r²SCAN molecular dynamics predicts that the recoil ejection of HfCl2 from the surface of rearranged form of bare monoclinic HfO2(001), then modified (O replaced by 2 Cl: 2.8 per nm²) (kick along the outward normal to the group HfCl2 as a whole with ligands that it shared with its neighbours, which has 3 Hf-O and 2 Cl-Hf bonds to the surface and whose Hf lies 2.27 Å below the highest atom, 1.06 nm² cell at 0 K, one trajectory after a recoil of 11.56 eV) (remark: may be off, as the trajectory didn't conserve energy well) has an ejection angle from the surface normal as the HfCl<sub>2</sub>O clears the surface of 52 deg, an in-plane centre-of-mass kinetic energy of the HfCl<sub>2</sub>O group as it comes free of 0.94 eV, a kinetic energy of the HfCl<sub>2</sub>O group about its centre of mass as it comes free of 0.62 eV, a kinetic energy of the substrate when the HfCl<sub>2</sub>O group clears the surface of 1.41 eV and a maximum slab-atom displacement d<sub>max</sub> as the HfCl<sub>2</sub>O clears the surface of 0.80 Å.